Calculated properties

| Formula | System | Theory | Remark | Result |
|---|---|---|---|---|
| single Ti-for-Ta substitution 1.2 Å under the terminating Si plane of TaSi₂(101̄2) | - | rev-vdW-DF2 | this method missed its lab check on pure metals | substitutional formation energy E_form (Ti supplied by solid titanium, Ta removed to solid tantalum) -0.43 eV; segregation energy relative to the equivalent site 4.2 Å below the surface (negative if this site is favored) -0.18 eV |
| F in place of one Si atom 3.2 Å below the Si-terminated Mo3Si(110) surface | - | BEEF-vdW on rescaled rev-vdW-DF2 geometries | the same calculation in rev-vdW-DF2 missed its lab check on pure metals | ΔE for host + HF(g) → host with F replacing one Si + ½ H₂(g) + Si(s) 4.95 eV |
| Cu in place of one Ir atom 0.7 Å below the stepped Ir(211) surface | - | rev-vdW-DF2 | this method missed its lab check on pure metals | substitutional formation energy E_form (Cu supplied by solid copper, Ir removed to solid iridium) 0.02 eV; segregation energy relative to the equivalent site 4.6 Å below the surface (negative if this site is favored) -0.57 eV |
| Br in place of one Al atom in the top plane of the Al-terminated Al3Ta(110) surface | Br relaxes off the site | r2SCAN+rVV10 on rescaled rev-vdW-DF2 geometries | the same calculation in rev-vdW-DF2 missed its lab check on pure metals | ΔE for host + HBr(g) → host with Br replacing one Al + ½ H₂(g) + Al(s) -0.25 eV; segregation energy relative to the equivalent site 5.3 Å below the surface (negative if this site is favored) -4.52 eV |
| single Ta-for-Mo substitution 3.1 Å under the terminating Si plane of tetragonal MoSi₂(112) | - | RPBE on rescaled rev-vdW-DF2 geometries | the same calculation in rev-vdW-DF2 missed its lab check on pure metals | substitutional formation energy E_form (Ta supplied by solid tantalum, Mo removed to solid molybdenum) 0.50 eV; segregation energy relative to the equivalent site 5.0 Å below the surface (negative if this site is favored) -0.05 eV |
| Cl in place of one Si atom 4.9 Å below the Ni/Si-terminated NiSi(111) surface | axes b < a < c | RPBE on rescaled rev-vdW-DF2 geometries | the same calculation in rev-vdW-DF2 missed its lab check on pure metals | ΔE for host + HCl(g) → host with Cl replacing one Si + ½ H₂(g) + Si(s) 3.50 eV |
| P_Al in Al₃Sc(111) (Al/Sc-terminated, site depth 2.5 Å) | - | r2SCAN+rVV10 on rescaled rev-vdW-DF2 geometries | the same calculation in rev-vdW-DF2 missed its lab check on pure metals | E_form(P_Al) with respect to PH₃(g) − 3/2 H₂(g) and solid Al -0.44 eV; segregation energy relative to the equivalent site 4.9 Å below the surface (negative if this site is favored) -0.31 eV |
| Zn_Cu defect 1.0 Å beneath the Al-terminated (001) surface of θ-CuAl₂ | - | rev-vdW-DF2 | this method missed its lab check on pure metals | substitutional formation energy E_form (Zn supplied by solid zinc, Cu removed to solid copper) 0.49 eV; segregation energy relative to the equivalent site 3.5 Å below the surface (negative if this site is favored) -0.14 eV |
| Sc-terminated ScSi(010) with one Sc atom in the surface plane replaced by O | axes c < a < b, O relaxes off the site | BEEF-vdW on rescaled rev-vdW-DF2 geometries | the same calculation in rev-vdW-DF2 missed its lab check on pure metals; run without spin, though it may be magnetic; metastable, as the impurity lies lower away from the site | energy to replace one scandium atom with oxygen, using gaseous H₂O minus H₂ as the source and solid scandium as the sink 1.25 eV; segregation energy relative to the equivalent site 4.8 Å below the surface (negative if this site is favored) -1.12 eV |
| P in place of one Al atom in the top plane of the Al/Ir-terminated IrAl(110) surface | - | RPBE on rescaled rev-vdW-DF2 geometries | the same calculation in rev-vdW-DF2 missed its lab check on pure metals | E_form(P_Al) with respect to PH₃(g) − 3/2 H₂(g) and solid Al 1.15 eV; segregation energy relative to the equivalent site 4.4 Å below the surface (negative if this site is favored) -1.73 eV |
| substitutional Si at a site 4.3 Å below the Rh(111) surface | - | BEEF-vdW on rescaled rev-vdW-DF2 geometries | the same calculation in rev-vdW-DF2 missed its lab check on pure metals | substitutional formation energy E_form (Si supplied by solid silicon, Rh removed to solid rhodium) -1.16 eV |
| substitutional S at a site 2.1 Å below the Mo(110) surface | - | BEEF-vdW on rescaled rev-vdW-DF2 geometries | the same calculation in rev-vdW-DF2 missed its lab check on pure metals | energy to replace one molybdenum atom with sulfur, using gaseous H₂S minus H₂ as the source and solid molybdenum as the sink 1.46 eV; segregation energy relative to the equivalent site 4.4 Å below the surface (negative if this site is favored) 0.15 eV |
| silver substituting for a single nickel atom 4.4 Å beneath the nickel-terminated (100) surface of delta-Ni₂Si | b < a < c setting | RPBE on rescaled rev-vdW-DF2 geometries | the same calculation in rev-vdW-DF2 missed its lab check on pure metals; the clean slab may be magnetic | formation energy of substitutional Ag on the Ni site, referenced to solid Ag and ferromagnetic solid Ni 1.69 eV |
| one Ru atom in W(100) (substitutional site, top surface layer) | - | rev-vdW-DF2 | this method missed its lab check on pure metals | substitutional formation energy E_form (Ru supplied by solid ruthenium, W removed to solid tungsten) -0.62 eV; segregation energy relative to the equivalent site 4.6 Å below the surface (negative if this site is favored) -1.18 eV |
| substitutional Pt at a site 2.1 Å below the Ru(0001) surface | - | BEEF-vdW on rescaled rev-vdW-DF2 geometries | the same calculation in rev-vdW-DF2 missed its lab check on pure metals | substitutional formation energy E_form (Pt supplied by solid platinum, Ru removed to solid ruthenium) 0.30 eV; segregation energy relative to the equivalent site 4.2 Å below the surface (negative if this site is favored) 0.32 eV |
| W-site Pd in amorphous WN | site average | DFT-r2SCAN | not checked against measurements; a learned potential made the glass | substitution energy with bulk Pd and bulk W as reference states 1.07 eV |